{"compound": "ZrPI", "space_group": "P3m1, no. 156", "method": "HSE06", "computed band gap [eV]": 2.05}